{"compound": "β-phase Si3N4(0001) at coverages of 6.0 NH2 nm⁻² and 6.0 NH nm⁻²", "system": "reaction N-Ti(NMe2)3* + NH3 + NH3 → N-Ti(NH2)(NMe2)2* + HNMe2 + NH3 (co-reactant's ligand exchange; following N-H* + Ti(NMe2)4 → N-Ti(NMe2)3* + HNMe2; the grafted Ti is bonded to one NH of the surface), 1.50 nm² surface cell", "method": "RPBE//r²SCAN+rVV10", "remark": "not checked against measurements", "Eco-ads (both molecules, before reaction), negative if bound [eV]": 0.26, "E(separated products) − E(separated reactants) [eV]": -0.35, "E(separated products) − E(separated reactants) at the best site found [eV]": -0.40, "reaction energy from isolated reactants to adsorbed products (before desorption) [eV]": 0.82, "energy of desorption of both gaseous products [eV]": -1.18}
{"compound": "amorphous SiO2 (4.1 OH/nm²)", "system": "etch step (*O)3Si(OH) + HF(g) + HF(g) → (*O)3SiF + HF(g) + H2O(g) (HF replacing OH, with a second HF as the proton's relay), at one SiO₄ unit with initial-state Si–O distances of 1.59, 1.61, 1.64 and 1.65 Å, lateral cell area 1.45 nm²", "method": "RPBE//r²SCAN+rVV10", "remark": "not checked against measurements; one patch of a glass that a learned potential made; one site of one small amorphous model; the surface is metastable, as it has a lower form", "joint adsorption energy of both molecules prior to reaction, with negative values for bound states [eV]": -0.82, "E_rxn, isolated reactants to isolated products [eV]": -0.15, "E_rxn at the best site found, isolated reactants to isolated products [eV]": -0.33, "reaction energy from the separated reactants to the adsorbed products, before desorption [eV]": -0.42, "energy required to desorb both product molecules into the gas phase [eV]": 0.27}
{"compound": "H/Ge(100)-(2×1) with H-Ge-Ge-H dimers", "system": "etch step (*Ge)2(*GeH)GeH + HF(g) + H2O(g) → (*Ge)2GeHF + *GeH2 + H2O(g) (HF breaking the Ge-Ge dimer bond, with H2O as the proton's relay), 1.28 nm² supercell", "method": "HSE06-D3(BJ)//r²SCAN+rVV10 with a ωB97M-V cluster correction", "remark": "not checked against measurements", "simultaneous adsorption energy of both reactant molecules (below zero when bound) [eV]": -0.73}